Q: What does r²SCAN give for SmNiBi2 (P21/m, monoclinic)?
A: The atomic volume is 24.8 A^3/atom.

Task: estimate the r²SCAN result for CeNiSi2 (Cmcm, orthorhombic).
Answer: magnetic moment 0.00 Bohr magnetons per atom

Task: estimate the r²SCAN result for LaNiSn (Pnma, orthorhombic).
Answer: E_f -0.65 eV/atom

Task: estimate the r²SCAN solubility by mass action in a pair-diffusion simulation result for 32 nm of Si with 3.2×10²⁰ cm⁻³ P on 5×10¹⁸ cm⁻³ Ga, after 0.0016 s at 1200 °C.
Answer: electrically active impurity concentration at the surface 25.7 10¹⁹ cm⁻³